rhombohedral Al₂Co₃Cu₃ (R3̄m), (101̄0) surface plane, slab thickness = 5.8 Å | PBEsol | ⟨dNN⟩ 2.355 Å | slab thickness d between the centres of the outermost atoms 5.043 Å | shortest interatomic contact 2.281 Å
HfNbN2 (Pmmn), (001) surface, 5.3 Å film | PBEsol | ⟨dNN⟩ 2.144 Å | slab thickness d between the centres of the outermost atoms 3.898 Å | shortest interatomic contact 2.135 Å
orthorhombic ordered AlP₀.₄As₀.₆ (Imm2), (100) surface plane, slab thickness = 4.0 Å | PBEsol | ⟨dNN⟩ 2.338 Å | slab thickness d between the centres of the outermost atoms 2.764 Å | shortest interatomic contact 2.296 Å
orthorhombic Sc₂Se₃ (Pnma), (010) surface plane, slab thickness = 3.8 Å | PBE | ⟨dNN⟩ 2.593 Å | slab thickness d between the centres of the outermost atoms 3.056 Å | shortest interatomic contact 2.568 Å
CdI2-type Se₂Sn, ultrathin sheet, 2-layer-thick film | PBE+D3(BJ) | ⟨dNN⟩ 2.725 Å | thickness t measured between outermost atomic centres 9.202 Å | average interlayer spacing 6.010 Å
Na2ZnHfO4 (C2/m), (010) surface, 7.8 Å film | r²SCAN | ⟨dNN⟩ 2.076 Å | slab thickness d between the centres of the outermost atoms 6.699 Å | shortest interatomic contact 1.948 Å
orthorhombic CGe₃Pb₂SiSn (Amm2), (010) surface plane, slab thickness = 8.3 Å | PBEsol | ⟨dNN⟩ 2.375 Å | slab thickness d between the centres of the outermost atoms 9.033 Å | shortest interatomic contact 2.222 Å
tetragonal PtTi₂Zn (P4mm), (110) surface plane, slab thickness = 9.1 Å | PBE | ⟨dNN⟩ 2.635 Å | slab thickness d between the centres of the outermost atoms 7.491 Å | shortest interatomic contact 2.507 Å
rhombohedral CSi₇ (R3m), (112̄0) surface plane, slab thickness = 3.7 Å | PBEsol | ⟨dNN⟩ 2.101 Å | slab thickness d between the centres of the outermost atoms 2.582 Å | shortest interatomic contact 1.805 Å
trigonal GeSiTa (P3₂12), (0001) surface plane, slab thickness = 4.4 Å | PBEsol | ⟨dNN⟩ 2.547 Å | slab thickness d between the centres of the outermost atoms 2.787 Å | shortest interatomic contact 2.495 Å
hexagonal MoN₂Ti (P6̄m2), (112̄0) surface plane, slab thickness = 3.5 Å | PBEsol | ⟨dNN⟩ 1.961 Å | slab thickness d between the centres of the outermost atoms 2.338 Å | shortest interatomic contact 1.925 Å
Si3CGe2 (Imm2), (100) surface, 9.0 Å film | PBEsol | ⟨dNN⟩ 2.046 Å | slab thickness d between the centres of the outermost atoms 8.115 Å | shortest interatomic contact 1.797 Å
rhombohedral Mn₂PSbSe₆ (R3), ultrathin sheet, 2-layer-thick film | rVV10 | ⟨dNN⟩ 2.462 Å | thickness t measured between outermost atomic centres 10.23 Å | average interlayer spacing 6.571 Å
orthorhombic AuPdSn₈ (C222), (010) surface plane, slab thickness = 5.8 Å | PBEsol | ⟨dNN⟩ 2.757 Å | slab thickness d between the centres of the outermost atoms 2.741 Å | shortest interatomic contact 2.748 Å
rhombohedral AlO₃Sc (R3c), (112̄0) surface plane, slab thickness = 10.2 Å | PBE | ⟨dNN⟩ 1.903 Å | slab thickness d between the centres of the outermost atoms 9.283 Å | shortest interatomic contact 1.822 Å
YTlGe (Cmcm), (010) surface, 20.7 Å film | PBE | ⟨dNN⟩ 2.979 Å | slab thickness d between the centres of the outermost atoms 18.65 Å | shortest interatomic contact 2.901 Å
monoclinic ordered In₂S₂.₅Se₀.₅ (C2), (100) surface plane, slab thickness = 14.6 Å | PBE | ⟨dNN⟩ 2.572 Å | slab thickness d between the centres of the outermost atoms 12.84 Å | shortest interatomic contact 2.503 Å
monoclinic ordered Cd₀.₆Zn₀.₄S₀.₄Se₀.₆ (Cm), (010) surface plane, slab thickness = 8.3 Å | PBE | ⟨dNN⟩ 2.428 Å | slab thickness d between the centres of the outermost atoms 6.826 Å | shortest interatomic contact 2.281 Å
orthorhombic HfS₃Sn (Pnma), (010) surface plane, slab thickness = 3.7 Å | PBEsol | ⟨dNN⟩ 2.414 Å | slab thickness d between the centres of the outermost atoms 2.925 Å | shortest interatomic contact 2.357 Å
ε-InSe, ultrathin sheet, 2-layer-thick film | PBE+D3(BJ) | ⟨dNN⟩ 2.661 Å | thickness t measured between outermost atomic centres 13.70 Å | average interlayer spacing 8.322 Å
monoclinic BaSe₂ (C2/c), (010) surface plane, slab thickness = 12.0 Å | r²SCAN | ⟨dNN⟩ 2.691 Å | slab thickness d between the centres of the outermost atoms 10.92 Å | shortest interatomic contact 2.397 Å
rhombohedral ordered Cd₀.₅Zn₀.₅S (R3m), (112̄0) surface plane, slab thickness = 3.9 Å | PBEsol | ⟨dNN⟩ 2.297 Å | slab thickness d between the centres of the outermost atoms 2.548 Å | shortest interatomic contact 2.240 Å
orthorhombic HfNTi (Cmmm), (010) surface plane, slab thickness = 14.9 Å | PBEsol | ⟨dNN⟩ 2.114 Å | slab thickness d between the centres of the outermost atoms 14.03 Å | shortest interatomic contact 2.069 Å
orthorhombic AlNi₂Y₂ (Immm), (100) surface plane, slab thickness = 6.2 Å | PBEsol | ⟨dNN⟩ 2.536 Å | slab thickness d between the centres of the outermost atoms 4.152 Å | shortest interatomic contact 2.325 Å
monoclinic O₃W (P2₁/c) | PBEsol (remark: doubtful) | ⟨dNN⟩ 1.794 Å
beta-GaInO₃, (001) surface plane, slab thickness = 11.8 Å | PBEsol | ⟨dNN⟩ 1.894 Å | slab thickness d between the centres of the outermost atoms 10.84 Å | shortest interatomic contact 1.814 Å
orthorhombic CoGeNiSi (Pmn2₁), (010) surface plane, slab thickness = 15.8 Å | PBEsol | ⟨dNN⟩ 2.293 Å | slab thickness d between the centres of the outermost atoms 15.01 Å | shortest interatomic contact 2.247 Å
tetragonal ordered Zr₀.₅Ti₀.₅N (P4/mmm), (110) surface plane, slab thickness = 11.0 Å | PBEsol | ⟨dNN⟩ 2.146 Å | slab thickness d between the centres of the outermost atoms 8.961 Å | shortest interatomic contact 2.033 Å
tetragonal Sc₂Se₂Te (I4̄m2), (100) surface plane, slab thickness = 4.1 Å | PBEsol | ⟨dNN⟩ 2.591 Å | slab thickness d between the centres of the outermost atoms 3.432 Å | shortest interatomic contact 2.449 Å
Nb (Im-3m), (111) surface, 3.8 Å film | PBEsol | ⟨dNN⟩ 2.543 Å | slab thickness d between the centres of the outermost atoms 2.393 Å | shortest interatomic contact 2.393 Å
Y2O2Se (P-3m1), (11-20) surface, 7.7 Å film | PBE | ⟨dNN⟩ 2.329 Å | slab thickness d between the centres of the outermost atoms 6.241 Å | shortest interatomic contact 2.164 Å
layered hexagonal AlN, (101̄0) surface plane, slab thickness = 14.3 Å | r²SCAN | ⟨dNN⟩ 1.887 Å | slab thickness d between the centres of the outermost atoms 12.40 Å | shortest interatomic contact 1.856 Å